Calculated properties

Compound, Theory, Remark, Harmonic specific heat at 100 K [J/(g K)], Harmonic specific heat at 150 K [J/(g K)], Harmonic specific heat at 200 K [J/(g K)], Harmonic specific heat at 250 K [J/(g K)], Harmonic specific heat at 300 K [J/(g K)], Harmonic specific heat at 400 K [J/(g K)]
a-FeSiB (atomic ratio Fe:Si:B = 81:5:14), r2SCAN, a learned potential made the glass, 0.236, 0.335, 0.393, 0.428, 0.451, 0.477